When the point defect Cr_{B} in cubic BAs (F-43m) (μ_tot(q = +1) = 2 μB, μ_tot(q = 0) = 3 μB) is calculated with DD-r2SCAN (remark: may be a broken-symmetry spin state; such values missed their lab check), the ΔE_rel at q = +1, initial geometry q = 0 is 0.20 eV, the Huang–Rhys factor S for relaxation in charge state +1 from the geometry of charge state 0 is 13, the ħΩ (charge +1, +1/0 configuration coordinate) is 16 meV, the ΔE_rel at q = 0, initial geometry q = +1 is 0.19 eV, the Huang–Rhys factor S for relaxation in charge state 0 from the geometry of charge state +1 is 12 and the ħΩ (charge 0, +1/0 configuration coordinate) is 16 meV.